1. Al2 Ga2 In1 P5 (space group Imm2), (100) surface, 5.8 Å film: DFT-LDA mean distance to the nearest neighbour 2.354 Å, distance between the film's outermost nuclei 4.472 Å, shortest distance between two atoms 2.319 Å